{"formula": "SrSn2N2", "sg": "P-3m1", "xc": "r2SCAN", "formation enthalpy [eV atom⁻¹]": -0.3}
{"formula": "AlSeBr", "sg": "P2_1/c", "xc": "r²SCAN+D4", "formation enthalpy [eV atom⁻¹]": -1.1}
{"formula": "Gd2CO", "sg": "I4_1/amd", "xc": "r2SCAN", "atomic volume [Å3/atom]": 16}
{"formula": "LiCoVO4 (lithium cobalt vanadate)", "sg": "Imma", "xc": "r²SCAN+U", "theoretical density [g cm⁻³]": 4.27, "E_hull (compound itself excluded from the hull) [meV atom⁻¹]": 0, "experiment": "LiCoVO4 (spinel, Fd-3m): density 4.238 g/cm³ (X-ray density)"}
{"formula": "KIF2", "sg": "R-3m", "xc": "PBE", "total magnetic moment per atom [μ_B/atom]": 0.0}
{"formula": "K3NiSiO5", "sg": "Pc", "xc": "r2SCAN", "remark": "the magnetic order is undecided", "total magnetic moment per atom [μ_B/atom]": 0.1}
{"formula": "Si6C8N3F15", "sg": "P3", "case": "gap: own, wavelength: 589, thickness: 500", "xc": "r²SCAN+rVV10 with independent particles and r²SCAN+rVV10's gap", "variation of the optical absorption onset with polarisation [eV]": 4.01, "absorption coefficient at 589 nm [per μm]": 6.42, "theoretical maximum solar cell efficiency for a film 500 nm thick [%]": 1.0, "IPA optical dielectric constant": 13.34}
{"formula": "Cs2PdBr4 (cesium tetrabromopalladate(II))", "sg": "P4/mmm", "xc": "HSEsol", "formation enthalpy [eV atom⁻¹]": -1.4}